DFT results

Formula  Space group  Functional  Remark  Result
tetragonal LiGaS2  I-42d  PET-MAD-S 1.6 (machine-learned potential)  without LO-TO splitting  highest optical phonon frequency at Γ 377 cm^-1
tetragonal NbSiP  P4/nmm  DFT-PBEsol  -  E_form -0.78 eV per atom